DFT results

Crystal & Symmetry & Case & Theory & Remark & Result \\
\hline
NbN (niobium(III) nitride) & Fm-3m & relaxed [111] tensile loading at a fixed hydrostatic pressure of 4 GPa, with the pressurized crystal as the stress and strain reference & r²SCAN & in r2SCAN the structure is unstable, or nearly so, even before it's strained & true tensile stress (at 1% tensile strain) 1.83 GPa; true tensile stress (at 2.5% tensile strain) 4.80 GPa; true tensile stress (at 5% tensile strain) 10.3 GPa; true tensile stress (at 7.5% tensile strain) 14.9 GPa; true tensile stress (at 10% tensile strain) 18.5 GPa; true tensile stress (at 12.5% tensile strain) 20.6 GPa \\
In₂SSe₂ monolayer, α-In₂Se₃ structure, selenium-indium-sulfur-indium-selenium from the bottom & - & coherent P → −P switching at fixed lattice parameters, from the state with the 4-fold metal below and 6-fold above, s the all-atom path length & r2SCAN+rVV10 & not checked against measurements & energy relative to the start at s = 0.3 Å 4.9 meV per 5-atom cell; energy relative to the start at s = 0.6 Å 16.9 meV per 5-atom cell; energy relative to the start at s = 0.9 Å 32.2 meV per 5-atom cell; energy relative to the start at s = 1.21 Å 44.8 meV per 5-atom cell; energy relative to the start at s = 1.52 Å 52.8 meV per 5-atom cell; energy relative to the start at s = 1.86 Å 54.0 meV per 5-atom cell \\
cassiterite (tin(IV) oxide) & - & tin vacancy (V(Sn)), total magnetization (μB): 2 for q = -2, 1 for q = -3 & DD-r2SCAN & one charge is never the lowest (negative U); such values missed their lab check & emission width at 0 K (hole capture at charge -3) 0.49 eV \\
CdTe (cadmium(II) telluride) & - & phosphorus-phosphorus pair (P(Te)–P(Te)), charge +1, C2v symmetry, local vibrational mode: the highest of 5, shared by the defect's P and P & RPBE at r2SCAN's lattice & - & harmonic wavenumber (64-site cell, one k-point) 451 cm-1 \\